zincblende zinc selenide, titanium in an interstitial position (Ti_i) | r²SCAN | distance from the Ti atom to its nearest neighbour, Se (charge +4) 2.39 Å | distance from the Ti atom to its nearest neighbour, Se (charge +3) 2.45 Å | distance from the Ti atom to its nearest neighbour, Zn (charge +2) 2.69 Å | distance from the Ti atom to its nearest neighbour, Zn (charge +1) 2.64 Å
the reaction MoH2Cp2* → MoH2(cyclo[CCHCHCHCH])(Cp)* + H* on Si-terminated tetragonal MoSi2(112) | r²SCAN+rVV10//rev-vdW-DF2 (remark: this method puts whole depositions too far uphill) | reaction energy (each species adsorbed separately) -1.24 eV
F/SiO2(101) (α-cristobalite, F coverage 4.9 nm⁻²), recoil ejection of O from the surface, kick 25° from the outward normal at a random open azimuth to the O atom, which has 2 O-Si bonds to the surface and lies 1.42 Å below the highest atom, 1.63 nm² cell at 0 K | r²SCAN+rVV10 on r²SCAN geometries (remark: not checked against measurements) | frozen-atom removal energy (to take neutral O far away with every atom frozen) 9.56 eV
NH2/NH-terminated β-Si3N4(0001) (6.0 and 6.0 nm⁻², respectively), etch step (*N)Si(OH)3 + HCOOH(g) → *NH + Si(OCHO)(OH)3(g) (HCOOH breaking the last Si-N back bond; once the site has reacted with 2 H2O), simulation cell with a 1.50 nm² cross-section parallel to the surface | RPBE//r²SCAN+rVV10 (remark: not checked against measurements) | adsorption energy before reaction (negative if bound) -0.39 eV | reaction energy (from the separated reactants to the separated products) -0.71 eV | reaction energy (from the separated reactants to the adsorbed products, before desorption) -0.97 eV | desorption energy of the gaseous product 0.26 eV
clean (-111) face of HfO2 in the monoclinic phase, C atom (bonded to 2 H, C and Ga; C-C 1.53 Å, C-Ga 2.00 Å) of intact adsorbed GaEt3, areal coverage of 0.76 per square nanometer | r²SCAN on r²SCAN+rVV10 geometries | Bader charge of C (ground state) -0.27 e | Bader charge of C (with the core hole, counting its charge) -1.12 e | adsorbate's gain of Bader electrons with the core hole (which overstates the charge transfer) 0.13
amorphous gallium-zinc oxide (1:5 Ga:Zn), Zn atom (neighbours O at 1.90, 1.99 and 2.06 Å; nearest metal Zn at 2.73 Å; 1.7 Å from the defect) with the most spin in its sphere at an O vacancy (charge +1; the missing O was bonded to 1 Ga and 2 Zn; nearest metals Zn at 1.7 Å, Zn at 1.8 Å, Ga at 2.5 Å, Zn at 2.7 Å and Zn at 2.8 Å) | r²SCAN (remark: not checked against measurements; a learned potential made the glass; the isotropic part lacks core polarization; this form is never the stable one in HSE06) | isotropic ⁶⁷Zn hyperfine coupling 323 MHz | principal ⁶⁷Zn hyperfine value (smallest in size) 310 MHz | principal ⁶⁷Zn hyperfine value (middle in size) 313 MHz | principal ⁶⁷Zn hyperfine value (largest in size) 346 MHz
dissociative electron attachment to gas-phase MoOBr2 yielding Br⁻ and MoOBr | PBE0-D3(BJ)//ωB97X-D3(BJ) (remark: not checked against measurements) | thermochemical threshold energy at 0 K 0.54 eV
adsorbate-free Ir (111) facet, Mo atom (in MoO2; bonded to 2 O, and to 2 Ir of the surface) of the adsorbed product of the step MoO2Cl* → MoO2* + Cl* (earlier: MoO2Cl2 dissociates at its bond to Cl), areal coverage of 0.98 per square nanometer | r²SCAN ΔSCF on r²SCAN+rVV10 geometries (remark: its lab check passed, but had no case like this; its calibration, in a metal, may not carry over; the product may have lower forms; less sure for a transition metal in a compound) | core-level Mo 3d5/2 binding energy (from the Fermi level, calibrated to one measured line) 229.00 eV
adsorbate-free Ru (0001) facet, surface Ru atom (bonded to 9 Ru, and to Si of the adsorbate; 0.1 Å above the adsorbate-free surface's top heavy atom; one of 2 alike) beside the adsorbed product of the step SiMe3* → SiMe2* + Me* (earlier: SiMe3(NMe2) dissociates at its bond to NMe2), areal coverage of 0.99 per square nanometer | RPBE ΔSCF on r²SCAN+rVV10 geometries (remark: its lab check passed, but had no case like this; the product may have lower forms) | core-level Ru 3d5/2 binding energy (from the Fermi level, calibrated to one measured line) 279.56 eV | core-level Ru 3d5/2 binding-energy shift (relative to the substrate's own line) -0.43 eV
ZrO2 (polar orthorhombic, No. 29) doped with Y and Nb on 12.5% and 12.5% of the cation sites respectively, zero pressure, single Zr24Y4Nb4O64 SQS realization, uniform (no nucleation or domain walls) switching via Pbcm with through-plane O displacement past the cations | r²SCAN+rVV10 (remark: this method missed its lab check; real films switch at far lower fields) | intrinsic coercive field from the path's steepest slope (forward) 13.1 MV/cm | intrinsic coercive field from the path's steepest slope (backward) 13.4 MV/cm
adsorbed SiHCl2 on the Ni-terminated (100) surface of δ-Ni2Si (axis convention b < a < c) | rev-vdW-DF2 | shortest bond from adsorbate Si to surface Ni 2.21 Å | shortest bond from adsorbate H to surface Ni 1.60 Å | shortest bond from adsorbate Cl to surface Ni 2.32 Å | longest Cl-Si bond length within the adsorbate 2.21 Å | Si-H bond length within the adsorbate 1.69 Å
bare Mo(110) versus amorphous Si3N4 with 4.3 NH2 and 4.3 NH per nm², initial uptake of tetrakis(dimethylamido)molybdenum after the inhibitor aniline (100 Pa; a layer with a one-molecule gap in each cell wherever it stays), precursor at 10 Pa | transition-state theory on rev-vdW-DF2//r²SCAN+rVV10 (no better than guessing on published processes) (remark: this method missed its lab check on sticking probabilities; first steps on ideal surfaces, not a film's selectivity; one patch of a glass that a learned potential made; the reference surface relaxed to a lower form; the slab has a lower form; this approach missed its lab check on selectivity; uptake on Mo(110) may be too high) | log10 of the uptake rate on Mo(110) over that on Si3N4 (150 °C) 4.7 | log10 of the uptake rate on Mo(110) over that on Si3N4 (250 °C) 3.3 | log10 of the uptake rate on Mo(110) over that on Si3N4 (350 °C) 2.4
Pb:ZrO2 in the antipolar Pbca phase, 3.12 cation% Pb, with compensating V_O on 1.56% of O sites, zero external stress, random alloy modelled by one Zr31PbO63 SQS | r²SCAN (remark: not checked against measurements) | energy relative to the polar Pca21 phase -6.9 meV per formula unit
Cu5Sn2Te7 [C2], r2SCAN structure, axes b < c < a | r²SCAN + Boltzmann transport with a constant mean free path (remark: not checked against measurements; without dispersion, so weakly bound layers or chains may lie too far apart) | transverse orbital magnetoresistance Δρ/ρ (averaged over three axes, with field times mean free path at 100 T nm) 2.4 % | transverse orbital magnetoresistance Δρ/ρ (averaged over three axes, with field times mean free path at 1000 T nm) 52 % | longitudinal orbital magnetoresistance Δρ/ρ (averaged over three axes, with field times mean free path at 100 T nm) 1.5 % | longitudinal orbital magnetoresistance Δρ/ρ (averaged over three axes, with field times mean free path at 1000 T nm) 27 %
a-InGaZnO4 model prepared by cooling at 3 K/ps, Zn atom (bonded to 4 O; 3.48 Å from the defect) at an O vacancy holding one H (charge -1; as H on metal; the missing O was bonded to 1 In, 1 Ga and 2 Zn; nearest metals Zn at 1.6 Å, Zn at 1.9 Å, Ga at 2.2 Å, In at 2.6 Å and Ga at 3.0 Å) | r²SCAN (remark: such values missed their lab check; a learned potential made the glass; metals trap two of the electrons, and in HSE06 such forms are almost never as stable as charge +1) | quadrupole coupling C_Q of ⁶⁷Zn 24.0 MHz | field-gradient asymmetry η 0.15
Ti8C5 [R-3m], r2SCAN structure | HSE06 + Boltzmann transport with a constant mean free path (remark: the same calculation in r2SCAN missed its lab check) | apparent carrier density from the size of the mean Hall coefficient at 295 K 1.96 ×10²² cm⁻³ | Hall mobility at 295 K per nm of mean free path 0.904 cm²/(V s)
wurtzite AlN with Ca on 25% of the cation sites and Ge on 25% of the cation sites, stress-free, one quasi-random Al24Ca12Ge12N48 cell | GGA-PBEsol (remark: the same calculation in r2SCAN+rVV10 missed its lab check) | optical permittivity perpendicular to c 5.41 | optical permittivity along c 5.53
Langmuir–Hinshelwood step MoO2Br2* + BH2* → MoO2Br* + BH2Br* on Mo(110) | optB88-vdW//rev-vdW-DF2 (remark: this method puts whole depositions too far uphill) | reaction energy (each species adsorbed separately) 0.79 eV
Si [Fd-3m], ordered alloy with Al on 1 of 16 Si sites, neutral Si15Al cell of symmetry F-43m, in shear on (111) along [11-2], other stresses relaxed | r²SCAN | strain energy (at 21% shear strain) 110.1 meV/atom | strain energy (at 24.5% shear strain) 144.8 meV/atom | strain energy (at 28% shear strain) 181.2 meV/atom | strain energy (at 31.5% shear strain) 219.2 meV/atom | strain energy (at 35% shear strain) 258.5 meV/atom | strain energy (at 38.5% shear strain) 297.3 meV/atom
added oxygen atom in amorphous Ta2N, in one simulation cell, at the highest saddle point of the most favorable long-range diffusion path, 1.92, 1.97 and 2.03 Å from neighboring Ta atoms, excluding zero-point energy | PBEsol on rescaled r²SCAN geometries (remark: not checked against measurements; for H in metallic glasses such barriers are mostly above the measured ones; a learned potential made the glass) | activation energy of permeation (per atom, from triplet O2 gas) -1.83 eV
diffusion of the Ni self-interstitial along the coincidence interface of Si-terminated NiSi2(111) with Ti-terminated TiN(111), 7:12 surface unit cells, twist angle 10.9°, in-plane strain in TiN of -2.8% and -2.8% | RPBE (remark: the same calculation in r2SCAN missed its lab check; an idealized interface) | segregation energy from the same defect in bulk NiSi2 (negative if bound) -1.68 eV
cubic BAs [F-43m], Cu on B's site, charge -2, no free-carrier scattering, 1e20 defects/cm³, 300 K, relaxation-time approximation | r²SCAN + T-matrix and Boltzmann transport (remark: this method missed its lab check on dopants that give free carriers) | phonon frequency (below which 50% of the heat is carried) 3.1 THz | phonon mean free path (below which 50% of the heat is carried) 200 nm
isolated neutral As–Bi atom pair, collision treated classically, repulsive wall only, lowest state found, as a function of relative translational energy | scalar-relativistic ωB97M-V (remark: not checked against measurements) | momentum-transfer cross section (at 100 eV) 5.14 Å² | momentum-transfer cross section (at 300 eV) 3.32 Å² | momentum-transfer cross section (at 1000 eV) 1.90 Å² | momentum-transfer cross section (at 3000 eV) 1.04 Å²
adsorbate-free Pt (111) facet, surface Pt atom (bonded to 9 Pt, and to Cl of the adsorbate; level with the adsorbate-free surface's top heavy atom; one of 3 alike) beside the adsorbed product of the step MoO2Cl2 → MoO2Cl* + Cl*, areal coverage of 0.94 per square nanometer | RPBE ΔSCF on r²SCAN+rVV10 geometries (remark: its lab check passed, but had no case like this; the program warned about the relaxation's electronic state; the product may have lower forms) | core-level Pt 4f7/2 binding energy (from the Fermi level, calibrated to one measured line) 70.93 eV | core-level Pt 4f7/2 binding-energy shift (relative to the substrate's own line) -0.13 eV